First-principles data

a-SiO2 (1.4 free OH nm⁻²), etch step (*O)3Si(OH) + HCl(g) → (*O)2SiCl(OH) + *OH (HCl breaking the Si-O back bond), Si center with Si-O distances of 1.62, 1.64, 1.64 and 1.66 Å before reaction, 1.66 Å bond cleaved, 1.45 nm² simulation cell by HSE06-D3(BJ)//r2SCAN+rVV10 (remark: one patch of a glass that a learned potential made; one site of one small amorphous model; the surface is metastable, as it has a lower form) -> theoretical band gap of the thin slab before the reaction step, including surface states 6.90 eV, highest occupied orbital energy of the initial slab on the absolute vacuum scale -8.95 eV, energy of the lowest unoccupied state of the initial slab, referenced to vacuum -2.05 eV
WO2Cl2 + SiH3 → WO2Cl + SiH3Cl (abstraction, gas phase) by PW6B95-D3(BJ)//ωB97X-D3(BJ) (remark: the same calculation in ωB97M-V missed its lab check on transition metals' reaction enthalpies; strong spin-orbit coupling is left out) -> molar reaction enthalpy ΔrH at T = 298 K -9.1 kJ/mol